{"formula": "lutetium pyrosilicate", "sg": "No. 92", "case": "neutral vacancy on the Si sublattice, simulation box of 44 atoms", "xc": "r2SCAN", "total magnetic moment per cell [μB]": 2, "maximum site-projected spin moment [μB]": 0.672}
{"formula": "TaVO₅", "sg": "No. 62", "case": "Cd on the vanadium site, 1 of 4 replaced", "xc": "BLYP", "total magnetic moment per cell [μB]": 3, "maximum site-projected spin moment [μB]": 1.033}
{"formula": "orthorhombic copper zinc silicon selenide", "case": "Bi on the Se site (site 3 of 3), 1 of 16 replaced", "xc": "PBEsol+D3(BJ)", "total magnetic moment per cell [μB]": 0.939, "maximum site-projected spin moment [μB]": 0.139}
{"formula": "CrAl7", "sg": "Fm-3m", "case": "neutral Al vacancy (next to 10 Al and 2 Cr), 32-atom cell", "xc": "PBEsol+SOC", "remark": "doubtful", "total magnetic moment per cell [μB]": 12.01}
{"formula": "Hg₃ZrSe₂Cl₆", "sg": "No. 14", "case": "Ga on the Hg site (site 1 of 2), doped with 8.33% gallium", "xc": "r2SCAN+D3(BJ)", "total magnetic moment per cell [μB]": 1, "maximum site-projected spin moment [μB]": 0.254}
{"formula": "scheelite zirconium germanate", "case": "Ni on the Ge site, 1 of 4 replaced", "xc": "PBEsol+SOC", "total magnetic moment per cell [μB]": 1.995, "maximum site-projected spin moment [μB]": 1.230, "largest magnitude of the atomic orbital moment μ_L [μB]": 0.041}
{"formula": "Ni8N", "sg": "Fm-3m", "case": "Pd substituting for Ni (13-fold site), 1 in 32", "xc": "HISS", "remark": "doubtful: the cells may be in different spin or electronic states, so their differences needn't come from the stated change", "total magnetic moment per cell [μB]": 20.98, "maximum site-projected spin moment [μB]": 0.934}
{"formula": "BaCaCuBiO₅", "sg": "No. 99", "case": "neutral Ca on the Ba site, simulation box of 36 atoms", "xc": "HISS", "total magnetic moment per cell [μB]": 4.498, "maximum site-projected spin moment [μB]": 0.786}